Q: What does DFT (r2SCAN) give for the 119Sn Mössbauer spectrum of PdSmSn (Pnma, #62)?
A: The isomer shift against CaSnO3 or SnO2 (Sn) is 1.71 mm/s, the quadrupole splitting (Sn) is -0.89 mm/s, the field gradient Vzz (Sn) is 10.7 ×10²¹ V/m² and the field gradient's asymmetry (Sn) is 0.04.

Task: estimate the DFT (r2SCAN) result for the 119Sn Mössbauer spectrum of AlCrSnO6 (P42nm).
Answer: isomer shift against CaSnO3 or SnO2 (Sn) 0.13 mm/s, quadrupole splitting (Sn) -0.47 mm/s, field gradient Vzz (Sn) 5.58 ×10²¹ V/m² and field gradient's asymmetry (Sn) 0.21

Q: What does DFT (r2SCAN) give for the 119Sn Mössbauer spectrum of NbNi<sub>2</sub>Sn (Fm-3m, #225)?
A: The isomer shift against CaSnO3 or SnO2 (Sn) is 1.15 mm/s and the quadrupole splitting (Sn) is 0.00 mm/s.

Task: estimate the r2SCAN+rVV10 result for the 119Sn Mössbauer spectrum of SnTe5 (P2/m).
Answer: isomer shift against CaSnO3 or SnO2 (Sn) 2.65 mm/s, quadrupole splitting (Sn) 0.32 mm/s, field gradient Vzz (Sn) -3.66 ×10²¹ V/m² and field gradient's asymmetry (Sn) 0.49

Q: What does DFT (r2SCAN) give for the 119Sn Mössbauer spectrum of InMoO<sub>6</sub>Sn (P4<sub>2</sub>nm, #102)?
A: The isomer shift against CaSnO3 or SnO2 (Sn) is 0.20 mm/s, the quadrupole splitting (Sn) is -0.73 mm/s, the field gradient Vzz (Sn) is 8.13 ×10²¹ V/m² and the field gradient's asymmetry (Sn) is 0.72.

Q: What does DFT (r2SCAN) give for the 119Sn Mössbauer spectrum of O<sub>6</sub>Se<sub>2</sub>Sn (P2<sub>1</sub>/c, #14)?
A: The isomer shift against CaSnO3 or SnO2 (Sn) is -0.01 mm/s, the quadrupole splitting (Sn) is 0.28 mm/s, the field gradient Vzz (Sn) is -3.18 ×10²¹ V/m² and the field gradient's asymmetry (Sn) is 0.59.

Q: What does r2SCAN+rVV10 give for the 119Sn Mössbauer spectrum of Cu<sub>2</sub>MnSe<sub>2</sub>SnTe<sub>2</sub> (C2, #5)?
A: The isomer shift against CaSnO3 or SnO2 (Sn) is 2.03 mm/s, the quadrupole splitting (Sn) is 0.25 mm/s, the field gradient Vzz (Sn) is -2.76 ×10²¹ V/m² and the field gradient's asymmetry (Sn) is 0.70.

Task: estimate the DFT (r2SCAN) result for the 119Sn Mössbauer spectrum of Rh6Sn3B2Bi2 (P-62m).
Answer: isomer shift against CaSnO3 or SnO2 (Sn) 1.73 mm/s, quadrupole splitting (Sn) 1.42 mm/s, field gradient Vzz (Sn) -15.1 ×10²¹ V/m² and field gradient's asymmetry (Sn) 0.94

Q: What does DFT (r2SCAN) give for the 119Sn Mössbauer spectrum of CuS<sub>3</sub>ScSn (P2<sub>1</sub>/m, #11)?
A: The isomer shift against CaSnO3 or SnO2 (Sn) is 3.73 mm/s, the quadrupole splitting (Sn) is 0.46 mm/s, the field gradient Vzz (Sn) is -4.87 ×10²¹ V/m² and the field gradient's asymmetry (Sn) is 0.91.

Q: What does DFT (r2SCAN) give for the 119Sn Mössbauer spectrum of Ag<sub>3</sub>Au<sub>4</sub>Sn<sub>2</sub> (P-1, #2)?
A: The isomer shift against CaSnO3 or SnO2 (Sn) is 2.30 mm/s, the quadrupole splitting (Sn) is -0.28 mm/s, the field gradient Vzz (Sn) is 3.31 ×10²¹ V/m² and the field gradient's asymmetry (Sn) is 0.22.

Q: What does r2SCAN+rVV10 give for the 119Sn Mössbauer spectrum of Cu2SnTe3 (Imm2)?
A: The isomer shift against CaSnO3 or SnO2 (Sn) is 2.20 mm/s, the quadrupole splitting (Sn) is 0.71 mm/s, the field gradient Vzz (Sn) is -7.81 ×10²¹ V/m² and the field gradient's asymmetry (Sn) is 0.75.

Q: What does DFT (r2SCAN) give for the 119Sn Mössbauer spectrum of Pt<sub>4</sub>Rh<sub>4</sub>Sn (I4/mmm, #139)?
A: The isomer shift against CaSnO3 or SnO2 (Sn) is 1.07 mm/s, the quadrupole splitting (Sn) is 0.14 mm/s, the field gradient Vzz (Sn) is -1.65 ×10²¹ V/m² and the field gradient's asymmetry (Sn) is 0.00.

Task: estimate the DFT (r2SCAN) result for the 119Sn Mössbauer spectrum of CoSc<sub>6</sub>Sn<sub>2</sub> (P-62m, #189).
Answer: isomer shift against CaSnO3 or SnO2 (Sn) 1.82 mm/s, quadrupole splitting (Sn) -1.41 mm/s, field gradient Vzz (Sn) 17.0 ×10²¹ V/m² and field gradient's asymmetry (Sn) 0.00

Task: estimate the DFT (r2SCAN) result for the 119Sn Mössbauer spectrum of HfRhSn (P-62c).
Answer: isomer shift against CaSnO3 or SnO2 (Sn) 1.48 mm/s, quadrupole splitting (Sn) -0.62 mm/s, field gradient Vzz (Sn) 6.55 ×10²¹ V/m² and field gradient's asymmetry (Sn) 0.93

Q: What does DFT (r2SCAN) give for the 119Sn Mössbauer spectrum of PdPtSn<sub>2</sub>Zn<sub>3</sub> (P6<sub>3</sub>/mmc, #194)?
A: The isomer shift against CaSnO3 or SnO2 (Sn) is 1.92 mm/s, the quadrupole splitting (Sn) is 0.17 mm/s, the field gradient Vzz (Sn) is -2.04 ×10²¹ V/m² and the field gradient's asymmetry (Sn) is 0.00.

Q: What does DFT (r2SCAN) give for the 119Sn Mössbauer spectrum of MgGa6Sn (P4/mmm)?
A: The isomer shift against CaSnO3 or SnO2 (Sn) is 2.71 mm/s, the quadrupole splitting (Sn) is -0.72 mm/s, the field gradient Vzz (Sn) is 8.67 ×10²¹ V/m² and the field gradient's asymmetry (Sn) is 0.00.

Task: estimate the r2SCAN+rVV10 result for the 119Sn Mössbauer spectrum of Se<sub>4</sub>Sn<sub>2</sub>Y (Cmcm, #63).
Answer: isomer shift against CaSnO3 or SnO2 (Sn) 3.28 mm/s, quadrupole splitting (Sn) 0.37 mm/s, field gradient Vzz (Sn) -4.48 ×10²¹ V/m² and field gradient's asymmetry (Sn) 0.12

Task: estimate the DFT (r2SCAN) result for the 119Sn Mössbauer spectrum of AgSnSeF (P4/nmm).
Answer: isomer shift against CaSnO3 or SnO2 (Sn) 4.24 mm/s, quadrupole splitting (Sn) -0.46 mm/s, field gradient Vzz (Sn) 5.51 ×10²¹ V/m² and field gradient's asymmetry (Sn) 0.00

Task: estimate the DFT (r2SCAN) result for the 119Sn Mössbauer spectrum of Ag<sub>3</sub>Ba<sub>2</sub>Ga<sub>4</sub>Sn (P-4m2, #115).
Answer: isomer shift against CaSnO3 or SnO2 (Sn) 2.05 mm/s, quadrupole splitting (Sn) 0.87 mm/s, field gradient Vzz (Sn) -10.5 ×10²¹ V/m² and field gradient's asymmetry (Sn) 0.00

Q: What does DFT (r2SCAN) give for the 119Sn Mössbauer spectrum of Ba<sub>2</sub>Rh<sub>3</sub>Sn (R-3m, #166)?
A: The isomer shift against CaSnO3 or SnO2 (Sn) is 1.65 mm/s, the quadrupole splitting (Sn) is 0.98 mm/s, the field gradient Vzz (Sn) is -11.8 ×10²¹ V/m² and the field gradient's asymmetry (Sn) is 0.00.

Task: estimate the DFT (r2SCAN) result for the 119Sn Mössbauer spectrum of Co<sub>2</sub>MnSn (Fm-3m, #225).
Answer: isomer shift against CaSnO3 or SnO2 (Sn) 1.21 mm/s and quadrupole splitting (Sn) 0.00 mm/s

Q: What does DFT (r2SCAN) give for the 119Sn Mössbauer spectrum of Ti10Sn3Sb3 (P-62m)?
A: The isomer shift against CaSnO3 or SnO2 (Sn) is 1.71 mm/s, the quadrupole splitting (Sn) is -1.28 mm/s, the field gradient Vzz (Sn) is 14.3 ×10²¹ V/m² and the field gradient's asymmetry (Sn) is 0.69.

Task: estimate the DFT (r2SCAN) result for the 119Sn Mössbauer spectrum of Ba<sub>2</sub>N<sub>2</sub>Sn (Cmce, #64).
Answer: isomer shift against CaSnO3 or SnO2 (Sn) 1.87 mm/s, quadrupole splitting (Sn) -2.06 mm/s, field gradient Vzz (Sn) 24.6 ×10²¹ V/m² and field gradient's asymmetry (Sn) 0.23

Task: estimate the DFT (r2SCAN) result for the 119Sn Mössbauer spectrum of Ni<sub>2</sub>PrSn<sub>2</sub> (I4/mmm, #139).
Answer: isomer shift against CaSnO3 or SnO2 (Sn) 1.71 mm/s, quadrupole splitting (Sn) -1.11 mm/s, field gradient Vzz (Sn) 13.3 ×10²¹ V/m² and field gradient's asymmetry (Sn) 0.00